Computed values

DFT (r2SCAN) run on hexagonal Al3MnTi12 (P-6m2) finished: net moment = 0.00 μB/atom